Computed values

Q: What does r2SCAN meta-GGA give for CuAu-I GaAlAs2 (T/K = 600)?
A: The median free path of the heat carriers is 110 nm, the median velocity of the phonons responsible for heat conduction is 2.7 km s⁻¹ and the median heat-carrier lifetime is 35 ps.

Q: What does r²SCAN + SOC give for holes in TbN (Fm-3m) (remark: The undoped crystal's own electrons and holes change the coefficient by 10 μV/K or more up to 10¹⁹ per cm³ at 600 K and up to 10²⁰ at 900 K, and the second set's often at heavier doping and lower temperature too. Those values, of which some even have their sign reversed, hang on the gap, and on giving electrons and holes the same relaxation time. r2SCAN usually makes a gap too narrow. In the DFT code and without spin-orbit coupling, HSE06 gives these bands a gap of 0.79 eV)?
A: The thermopower at 300 K for a doping level of 1e+18 cm⁻³ is 466 μV K⁻¹, the thermopower at 300 K for a doping level of 1e+19 cm⁻³ is 278 μV K⁻¹, the thermopower at 300 K for a doping level of 1e+20 cm⁻³ is 122 μV K⁻¹ and the thermopower at 300 K for a doping level of 1e+21 cm⁻³ is 61 μV K⁻¹.

Task: estimate the r²SCAN and HSE06 result for Ca7CuPt2O12 (C2, monoclinic).
Answer: εs 14.2

Q: What does HSE06 + SOC give for electrons in Ca3Ta2O8 (C2/c) (remark: The electrons are so heavy that they may hop rather than move in bands, which the calculation assumes)?
A: The thermopower at 900 K for a doping level of 1e+18 cm⁻³ is -832 μV K⁻¹, the thermopower at 900 K for a doping level of 1e+19 cm⁻³ is -633 μV K⁻¹, the thermopower at 900 K for a doping level of 1e+20 cm⁻³ is -435 μV K⁻¹ and the thermopower at 900 K for a doping level of 1e+21 cm⁻³ is -238 μV K⁻¹.

Q: What does HSE06 + SOC give for electrons in BaMgSi (P4/nmm)?
A: The thermopower at 600 K for a doping level of 1e+18 cm⁻³ is 23 μV K⁻¹, the thermopower at 600 K for a doping level of 1e+19 cm⁻³ is 22 μV K⁻¹, the thermopower at 600 K for a doping level of 1e+20 cm⁻³ is 11 μV K⁻¹ and the thermopower at 600 K for a doping level of 1e+21 cm⁻³ is -31 μV K⁻¹.

Task: estimate the r²SCAN + SOC result for Cd3Te2Se (Cc) (remark: The undoped crystal's own electrons and holes change the coefficient by 10 μV/K or more up to 10¹⁸ per cm³ at 900 K, and the second set's often at heavier doping and lower temperature too. Those values hang on the gap, and on giving electrons and holes the same relaxation time. r2SCAN usually makes a gap too narrow. HSE06 gives these bands a gap of 1.23 eV).
Answer: intrinsic conductivity per unit relaxation time (σ/τ) at T = 600 K 0.00062 ×10¹⁸ per Ω m s and intrinsic conductivity per unit relaxation time (σ/τ) at T = 900 K 0.020 ×10¹⁸ per Ω m s

Task: estimate the HSE06 hybrid DFT result for the Sr 3d5/2 photoelectron line of β-strontium orthosilicate (P2_1/c, monoclinic).
Answer: binding energy relative to the valence band maximum 129.66 eV

Q: What does r²SCAN+U give for BaCr(AsO4)2 (C2/m, monoclinic) (T/K = 300)?
A: The κL is 2.6 W/(m·K), the lattice contribution to thermal conductivity in the isotopically pure limit is 2.6 W/(m·K), the polycrystalline lattice thermal conductivity (100 nm grain size) is 2.2 W/(m·K), the lattice thermal diffusivity αL is 1.2 mm²/s, the heat capacity at constant volume (Cv) is 2.14 MJ/(m³ K) and the specific-heat-weighted anharmonic phonon linewidth in percent of frequency is 3.2.

Q: What does r²SCAN+rVV10 give for Rb2PtAs2 (Cmcm, orthorhombic)?
A: The single-axis rms displacement u_rms (Rb, 298 K) is 0.160 Å, the single-axis rms displacement u_rms (Pt, 298 K) is 0.142 Å and the single-axis rms displacement u_rms (As, 298 K) is 0.138 Å.

Q: What does r²SCAN + SOC give for conduction electrons in Ag2ZnSiTe4 (I-4, tetragonal) (remark: The undoped crystal's own electrons and holes change the coefficient by 10 μV/K or more up to 10¹⁸ per cm³ at 900 K, and the second set's often at heavier doping and lower temperature too. Those values hang on the gap, and on giving electrons and holes the same relaxation time. r2SCAN usually makes a gap too narrow. HSE06 gives these bands a gap of 1.38 eV)?
A: The thermopower at 300 K for a doping level of 1e+18 cm⁻³ is -259 μV K⁻¹, the thermopower at 300 K for a doping level of 1e+19 cm⁻³ is -145 μV K⁻¹, the thermopower at 300 K for a doping level of 1e+20 cm⁻³ is -79 μV K⁻¹ and the thermopower at 300 K for a doping level of 1e+21 cm⁻³ is -36 μV K⁻¹.

Task: estimate the r²SCAN and HSE06 result for Y2Cu2O5 (Pna2_1, orthorhombic).
Answer: εs 12.1

Q: What does r²SCAN and HSE06 give for BaRhSbO6 (P312, trigonal)?
A: The max. thickness-shear k² is 1.0 %, the highest e31,f under substrate clamping is 0.35 C/m2 and the energy-harvesting figure of merit FOM_max is 0.96 GPa.

Q: What does r2SCAN meta-GGA give for LaPdHg (P-62m, hexagonal)?
A: The temperature coefficient of resistivity at 300 K is 0.34 % per K, the volume resistivity at 77 K is 11 μΩ cm, the lowest 8 nm nanowire resistivity among the three axes at 300 K is 41 μΩ cm, the current-weighted average electron MFP ⟨ℓ⟩ at 300 K is 3.9 nm, the Drude scattering time τ at 300 K is 8.2 fs and the electronic heat conductivity λe at 300 K by the Wiedemann–Franz–Lorenz law is 15 W/(m·K).

Task: estimate the r²SCAN and HSE06 result for AgInCr4Se8 (F-43m, cubic).
Answer: high-frequency relative permittivity 9.52, vibrational part of the static dielectric constant 2.13, refr. index 3.09, birefringence 0.000, reflectance R (hν < Eg) 0.261 and electronic contribution to the polarizability 55.3 Å³ per formula unit

Q: What does r2SCAN meta-GGA give for Bi4Ru2O11 (P-1, triclinic) (T/K = 300)?
A: The phonon frequency at which cumulative κ_lat reaches 50% of the total is 34 cm⁻¹ and the phonon frequency at which cumulative κ_lat reaches 90% of the total is 236 cm⁻¹.

Task: estimate the r²SCAN + SOC result for conduction electrons in SrBi2ZrO6 (R3, rhombohedral).
Answer: thermopower at 900 K for a doping level of 1e+18 cm⁻³ -725 μV K⁻¹, thermopower at 900 K for a doping level of 1e+19 cm⁻³ -526 μV K⁻¹, thermopower at 900 K for a doping level of 1e+20 cm⁻³ -329 μV K⁻¹ and thermopower at 900 K for a doping level of 1e+21 cm⁻³ -139 μV K⁻¹

Task: estimate the r2SCAN meta-GGA result for tritin tetroxide (P4_2/mbc, tetragonal).
Answer: highest polar LO phonon frequency 603 cm⁻¹

Q: What does r²SCAN+U and HSE06 give for LiCeP4O12 (C2/c)?
A: The high-frequency relative permittivity is 2.56, the vibrational part of the static dielectric constant is 3.77, the refr. index is 1.60, the birefringence is 0.009, the reflectance R (hν < Eg) is 0.053 and the electronic contribution to the polarizability is 19.0 Å³ per formula unit.

Task: estimate the r²SCAN + SOC result for holes in Sr3(AsO4)2 (R-3m).
Answer: maximum power factor per unit relaxation time (PF/τ) at 300 K 16 ×10¹⁰ W/(m K² s), maximum power factor per unit relaxation time (PF/τ) at 600 K 26 ×10¹⁰ W/(m K² s) and maximum power factor per unit relaxation time (PF/τ) at 900 K 28 ×10¹⁰ W/(m K² s)

Q: What does r²SCAN + SOC give for conduction electrons in antiperovskite Sr3SnO (remark: The undoped crystal's own electrons and holes change the coefficient by 10 μV/K or more up to 10¹⁹ per cm³ at 300 K, up to 10¹⁹ at 600 K and up to 10²⁰ at 900 K, and the second set's often at heavier doping and lower temperature too. Those values, of which some even have their sign reversed, hang on the gap, and on giving electrons and holes the same relaxation time. r2SCAN usually makes a gap too narrow. HSE06 gives these bands no gap)?
A: The peak thermoelectric power factor per relaxation time at 900 K for a thermopower magnitude of 100 μV/K or more is 18 ×10¹⁰ W/(m K² s).

Q: What does r2SCAN meta-GGA give for LaPtSbO6 (P312, trigonal) (remark: signs depend on the cell's orientation)?
A: The lattice-mediated part of the Pockels coefficient r22 is -0.20 pm/V and the lattice-mediated part of the Pockels coefficient r41 is 0.37 pm/V.

Task: estimate the r2SCAN meta-GGA result for tetragonal palladium(II) oxide (P4_2/mmc, tetragonal).
Answer: average phonon frequency of the Pd atoms 196 cm⁻¹ and average phonon frequency of the O atoms 506 cm⁻¹

Task: estimate the r²SCAN+rVV10 result for KAgTe (P6_3/mmc, hexagonal).
Answer: root mean square atomic displacement (K, ∥ c, 298 K) 0.136 Å, r.m.s. amplitude of thermal vibration of K transverse to the c-axis at T = 298 K 0.150 Å, root mean square atomic displacement (Ag, ∥ c, 298 K) 0.178 Å, r.m.s. amplitude of thermal vibration of Ag transverse to the c-axis at T = 298 K 0.125 Å, root mean square atomic displacement (Te, ∥ c, 298 K) 0.167 Å and r.m.s. amplitude of thermal vibration of Te transverse to the c-axis at T = 298 K 0.106 Å

Task: estimate the r²SCAN and r²SCAN+rVV10 result for ZnGaAlTe4 (I-4, tetragonal).
Answer: highest polar LO phonon frequency 327 cm⁻¹